| compound | system | functional | remark | quadrupole coupling C_Q of ¹⁷O [MHz] | field-gradient asymmetry η |
|---|---|---|---|---|---|
| amorphous phase of InGaZnO4 (3 K/ps quench) | O atom (bonded to 1 In and 2 Ga; 3.22 Å from the defect) at an O vacancy (charge 0; the missing O was bonded to 2 In and 1 Zn; nearest metals Zn at 1.6 Å, In at 1.9 Å, In at 1.9 Å, Ga at 3.3 Å and Zn at 3.6 Å) | r2SCAN | such values missed their lab check; a learned potential made the glass | 5.35 | 0.46 |